Computed values

Mg₅MnS₆ [C2/m]
functional: r2SCAN meta-GGA
volume: 17.5 Å³ per atom

C₂H₄N₂Te₂ [P2₁/c]
functional: r2SCAN meta-GGA
mean electron mass: 1.08 electron masses

InSiTe₃, free-standing 2D crystal, biaxial strain ε∥ = +3%
functional: TASK
mean electron mass: 0.38 electron masses

SiP₂O₆F₂ [P-3], ε_biax = +0.75% in the (0001) plane
functional: rev-vdW-DF2
volume: 11.6 Å³ per atom